{"compound": "Ge₂Nb₄GaSiSb₄", "space_group": "I4̄2m", "method": "revTPSS", "average volume per atom [Å³/atom]": 19}